Simulation summary

Ta monomer at a close-packed step on Ir(100) / RPBE / energy at the step's foot relative to the terrace: -0.286 eV
single adatom of Bi at a step of type A (square microfacet) on Al(111) / PBEsol / energy at the step's foot relative to the terrace: -0.386 eV
single Mn adatom at a triangular-microfacet step edge (B step) on the (0001) face of Re / PBEsol / energy at the step's foot relative to the terrace: -0.618 eV
single Cu adatom at a triangular-microfacet step edge (B step) on the (111) face of Ni / RPBE / energy at the step's foot relative to the terrace: -0.517 eV
single Mg adatom at a triangular-microfacet step edge (B step) on the (0001) face of Ru / r2SCAN+rVV10 (remark: the slab's magnetism may be an artefact) / energy at the step's foot relative to the terrace: -0.434 eV
single adatom of Ir at a step of type A (square microfacet) on Ag(111) / RPBE (remark: the adatom is metastable, as it's lower once it enters or rearranges the surface) / energy at the step's foot relative to the terrace: -0.929 eV
single Mn adatom at a triangular-microfacet step edge (B step) on the (111) face of Au / r2SCAN+rVV10 (remark: the adatom is metastable, as it's lower once it enters or rearranges the surface) / energy at the step's foot relative to the terrace: -0.731 eV
a single In adatom at a B step (with a triangular microfacet) of Cu(111) / RPBE / energy at the step's foot relative to the terrace: -0.383 eV